Computed values

At the DFT-r2SCAN level, Hf6N (space group P-31c) shows a shear modulus μ of 72 GPa and an elastic modulus (E) of 182 GPa.
At the DFT-HSE06 level, La8Ti8NbSb7O48 (space group P312) shows a total magnetic moment per atom of 0.00 Bohr magnetons per atom.
According to DFT-r2SCAN, Ag5Au2Al (space group Pbam) has a density of 11.72 g/cm3, a signed distance to the hull of all other phases (positive above) of 32 meV atom⁻¹, an energy of cohesion of 3.20 eV/atom and a density of states at the Fermi level of 0.25 per eV per atom.
At the DFT-r2SCAN level, BaCaFeN2 (space group C2/m) shows a maximum local moment m_max of 2.49 μB, a volume magnetization μ0M of 0.00 T and an energetic preference for ferromagnetism over the lowest-lying alternative ordering of -344 meV per magnetic atom.
According to RPBE, a (111)-oriented surface of AuCu3-type MgPd3 has a ΔE_O (RPBE) of 1.01 eV, a ΔE_C (RPBE) of 2.10 eV and a DFT-RPBE ΔΔE_ads(C − O) of 1.095 eV.
At the r²SCAN+U ΔSCF, scaled to measurement level, petedunnite (CaZnSi2O6) (space group C2/c) shows an estimated lowest 4f→5d absorption energy of Ce³⁺ of 3.78 eV.
At the DFT-r2SCAN level, a (210)-oriented surface of CoGe2 (space group Cmce) (non-spin-polarized) shows a work function Φ of 4.75 eV.
According to DFT-HSE06, Ga4GeSb2Te (space group I-4) has a calculated E_gap of 0.99 eV.
At the r²SCAN+rVV10 level, the (010) surface of Na2ZnSiO4 (space group Pc) shows a γ_surf of 0.79 J m-2.
According to the study of a defect (r²SCAN, against HSE06's band edges), chromium replacing germanium (Cr_Ge) in scheelite-type HfGeO4 has an E_form (mid-gap Fermi level, growth conditions favoring the defect) of 0.56 eV.
According to DFT-HSE06, Ca3Ga2O6 (space group Pmc21) has a calculated direct band gap of 4.58 eV.
According to DFT-HSE06, AgIn2AsS2 (space group I-4m2) has a calculated direct band gap of 0.80 eV and a calculated electronic band gap Eg with SOC included of 0.76 eV.